Calculated properties

## amorphous SiO2 with 4.1 OH per nm², C atom (in a molecule with no bond to the surface; bonded to 3 H and C; C-C 1.52 Å; one of 2 alike) of intact adsorbed Zr(NEtMe)4, coverage 0.69 per nm²
PBEsol ΔSCF on r2SCAN+rVV10 geometries results
remark: its lab check passed, but had no case like this; one small patch, and a learned potential made the glass; the surface is metastable, as it has a lower form; at best metastable, as a reacted form is lower
core-level C 1s binding energy (from the vacuum level of the adsorbate-free surface, calibrated to one measured line): 290.09 eV

## pristine (0001) facet of α-phase Al2O3, C atom (in C2H6N; bonded to 3 H and N; one of 2 alike) of the adsorbed product of the step SiMe2(NMe2)2 → SiMe2(NMe2)* + NMe2*, θ = 0.73 nm⁻²
r2SCAN ΔSCF on r2SCAN+rVV10 geometries results
remark: its lab check passed, but had no case like this; the product may have lower forms
core-level C 1s binding energy (from the vacuum level of the adsorbate-free surface, calibrated to one measured line): 289.61 eV

## (2×2)-O_hcp/Ru(0001) at θ_O = 0.25, C atom (bonded to 3 H and C; one of 3 alike) of intact adsorbed tBuCOOH, θ = 0.99 nm⁻²
r2SCAN ΔSCF on r2SCAN+rVV10 geometries results
remark: its lab check passed, but had no case like this; the hole is probably overscreened in this small cell; a charge-transfer final state, so the main line may lie higher
core-level C 1s binding energy (from the Fermi level, calibrated to one measured line): 285.49 eV

## (2×2) phase of fcc-site O on Ir(111) at 1/4 ML coverage, C atom (bonded to 2 H and C, and to Ir of the surface; one of 2 alike) of intact adsorbed C2H4, θ = 0.98 nm⁻²
r2SCAN ΔSCF on r2SCAN+rVV10 geometries results
core-level C 1s binding energy (from the Fermi level, calibrated to one measured line): 283.57 eV

## pristine molybdenum (110) substrate, C atom (in C6H5S; bonded to H and 2 C, and to Mo of the surface; C-C 1.43 to 1.46 Å, C-surface Mo 2.23 Å; one of 2 alike) of reacted PhSH (split into C6H5S (on Mo) and H (on Mo)), θ = 0.89 nm⁻²
PBEsol ΔSCF on r2SCAN+rVV10 geometries results
remark: its lab check passed, but had no case like this; other products may be lower
core-level C 1s binding energy (from the Fermi level, calibrated to one measured line): 284.13 eV